DFT results

## hexagonal SnCu3 [P63/mmc, #194]
HISS results
remark: without LO-TO splitting
highest zone-center phonon: 209 cm⁻¹

## trigonal Al3GaIn2N6 [P31m, #157]
DFT (r2SCAN) results
remark: without LO-TO splitting
highest zone-center phonon: 727 cm⁻¹

## monoclinic Au2RbK3Sb2 [Pm, #6]
DFT (r2SCAN) results
remark: without LO-TO splitting
highest zone-center phonon: 177 cm⁻¹

## rhombohedral GaCuPdBa [R3m, #160]
PET-OMAD-S (machine-learned potential) results
remark: without LO-TO splitting
highest zone-center phonon: 204 cm⁻¹

## tetragonal NiCo3Mn4 [P4/mmm, #123]
MEAM (force field) results
remark: without LO-TO splitting
highest zone-center phonon: 283 cm⁻¹

## Sc2PbTiO6 [R3]
SevenNet-0 (machine-learned potential) results
remark: without LO-TO splitting
highest zone-center phonon: 640 cm⁻¹

## trigonal Sn2ZnMg3O8 [P-3m1, #164]
rigid-ion Morse (force field) results
remark: without LO-TO splitting
highest zone-center phonon: 805 cm⁻¹

## chalcopyrite MgSiAs2, biaxial ε_∥ = -2%, (110) plane
DFT (r2SCAN) results
remark: without LO-TO splitting
highest zone-center phonon: 407 cm⁻¹

## Cs2TiF4Cl2 [C2/m], at 3 GPa
DFT (r2SCAN) results
remark: without LO-TO splitting
highest zone-center phonon: 591 cm⁻¹

## orthorhombic HgCd2Mg2Te5 [Imm2, #44]
DFT (r2SCAN) results
remark: without LO-TO splitting
highest zone-center phonon: 252 cm⁻¹

## monoclinic Sr4GeTeI2 [P2/m, #10]
DFT (PBEsol) results
remark: without LO-TO splitting
highest zone-center phonon: 162 cm⁻¹

## tetragonal RbF2 [I4/mmm, #139]
DFT (PBEsol) results
remark: without LO-TO splitting
highest zone-center phonon: 423 cm⁻¹

## tetragonal Zn4SSe2Te [I-42m, #121]
Stillinger-Weber (force field) results
remark: without LO-TO splitting
highest zone-center phonon: 419 cm⁻¹

## In3Ga2P3As2 [Imm2], +2% biaxial strain in the (001) plane, other dimensions held
DFT (r2SCAN) results
remark: without LO-TO splitting
highest zone-center phonon: 329 cm⁻¹

## hexagonal CdHOBr [P63mc, #186], biaxial ε_∥ = +1.5%, (0001) plane
DFT (r2SCAN) results
remark: without LO-TO splitting
highest zone-center phonon: 3711 cm⁻¹

## WC-type ZrS, biaxial ε_∥ = -2%, (10-10) plane
DFT (PBEsol) results
remark: without LO-TO splitting
highest zone-center phonon: 347 cm⁻¹

## monoclinic Ga2In2S3Se [Cm, #8]
r²SCAN+D3(BJ) results
remark: without LO-TO splitting
highest zone-center phonon: 339 cm⁻¹

## alpha-KrF2
HSE06+D3 results
remark: without LO-TO splitting
highest zone-center phonon: 532 cm⁻¹

## cubic Cu3Ta [Pm-3m, #221], lattice parameters set to TaCo3 values
EAM (force field) results
remark: without LO-TO splitting
highest zone-center phonon: 280 cm⁻¹

## orthorhombic CuPdRhZr [Pmmm, #47]
PET-OMat-S (machine-learned potential) results
remark: without LO-TO splitting
highest zone-center phonon: 211 cm⁻¹

## monoclinic C6N4 [P21/c, #14], 1 GPa
HSE06+D3(BJ) results
remark: without LO-TO splitting
highest zone-center phonon: 2396 cm⁻¹

## cubic Be4Se3O [P-43m, #215], -2% uniaxial deformation along [110]
N12 results
remark: without LO-TO splitting
highest zone-center phonon: 681 cm⁻¹

## cubic PdFe4V [F-43m, #216]
DFT (r2SCAN) results
remark: doubtful; without LO-TO splitting
highest zone-center phonon: 443 cm⁻¹

## orthorhombic CdCs2S2 [Ibam, #72], biaxial ε_∥ = +1.6%, (010) plane
DFT (PBEsol) results
remark: without LO-TO splitting
highest zone-center phonon: 264 cm⁻¹